## SrZrCo2 (#123)
DFT (r2SCAN) results
electronic density of states near the Fermi level (within about 0.2 eV): 0.706 states/eV per atom
mean Fermi velocity ⟨vF⟩: 3.918 10⁵ m/s
spin polarization ratio near the Fermi energy: -8.87 %
largest atomic spin magnetic moment: 1.314 μ_B

## CaIrSn (#129), at 3 GPa
r2SCAN+SOC results
electronic density of states near the Fermi level (within about 0.2 eV): 0.465 states/eV per atom

## BaHgIn3 (I-4m2)
DFT (PBEsol) results
electronic density of states near the Fermi level (within about 0.2 eV): 0.381 states/eV per atom
Voigt–Reuss–Hill shear modulus: 13.20 GPa
aggregate Young's modulus Y (VRH): 35.82 GPa
stiffness matrix element C11: 57.39 GPa
stiffness matrix element C12: 25.06 GPa
stiffness matrix element C13: 37.86 GPa

## Pd7In (I4/mmm)
r2SCAN+SOC results
electronic density of states near the Fermi level (within about 0.2 eV): 1.158 states/eV per atom